Formula; Space group; System; Functional; Remark; ΔE_seg (site adjacent to the fault plane, nearest position, negative = segregation favored) [eV]; E_seg at the most stable site near the fault, negative for binding [eV]
AlN; P63mc; Sb on N's site at the inversion domain boundary of the type IDB* on (10-10), charge 0; DFT (r2SCAN); not checked against measurements; 0.177; -0.060